Crystal; Symmetry; Case; measured; Functional; Remark; Result
AuNi₃Ag₂Sn₂; Pmm2; -; -; DFT-r2SCAN; -; calculated E_gap 0.00 eV
Ca2ZrTiO6; Amm2; on the lattice of Sr2ZrTiO6; -; WC; doubtful; hole effective mass (harmonic mean over directions) 1.610 m_0
LiAgTaNbO₆; R3; -; -; DFT-PBE; -; formation energy from the elements -2.29 eV atom⁻¹
Mg2TiSiO6; R3; +1% uniaxial strain along [0001]; -; DFT-PBE; -; "cell parameter a 4.955 Å; cell parameter along the c axis 13.86 Å; D_calc 3.729 g/cm3; avg. NN distance r_NN 1.874 Å; distance from titanium to the closest atom in its first coordination shell 1.899 Å; maximum first-shell bond length around titanium 2.063 Å"
PtSn4; Ccce; -; -; rev-vdW-DF2; -; formation energy from the elements -0.20 eV atom⁻¹
PbSi2Ge3; I-4m2; -; -; DFT-PBEsol; -; calculated E_gap 0.00 eV
Ce₂ZrS₆; P3̄m1; -; -; DFT-HSE06; doubtful: the step to a band edge, which was taken from another method's bands, may not hold here; calculated lowest direct bandgap 1.058 eV
BiSBr; -; sheet, +0.75% biaxial strain in its plane; -; DFT-PBEsol; -; "strain energy 0.642 meV/atom; mean in-plane stress (σ_xx + σ_yy)/2 (negative in compression) 0.465 N/m"
Mn₃FeF₈; P2/m; -; -; AM05; -; maximum atom-resolved spin moment 4.558 Bohr magnetons
rutile nickel difluoride; P4₂/mnm; -; shear modulus = 45.9 GPa, Poisson's ratio = 0.331 (rutile, 300 K, Hill average from single-crystal elastic constants, ultrasonic pulse), longitudinal speed of sound = 6.147 km/s (rutile, 300 K, isotropic Hill average from single-crystal elastic constants, ultrasonic pulse), transverse speed of sound = 3.088 km/s (rutile, 300 K, isotropic Hill average from single-crystal elastic constants, ultrasonic pulse), Debye temperature = 461.9 K (rutile, 300 K, from elastic constants, from Hill average sound velocities at room temperature, ultrasonic pulse); DFT-PBEsol; "not the ground state; doubtful"; "Hill shear modulus 26.90 GPa; E_VRH 75.59 GPa; Poisson's ratio (Voigt–Reuss–Hill average) 0.405; longitudinal wave velocity of the polycrystalline aggregate 5.860 km/s; speed of sound (shear waves, polycrystal) 2.344 km/s; θ_D from elastic constants 356.2 K"
cadmium pyroantimonate; Fd3̄m; -; a = 10.18 Å (cubic, romeite type); DFT-PBEsol; -; "D_calc 7.002 g/cm3; avg. NN distance r_NN 2.051 Å; cell parameter a 10.33 Å; avg. NN distance at the Sb site (6 neighbors) 1.982 Å"
HfTiZr₂O₈; P1̄; (001)-plane biaxial strain: -3%; -; MACE-MPA-0 (machine-learned potential); -; volume 12.1 Å³ per atom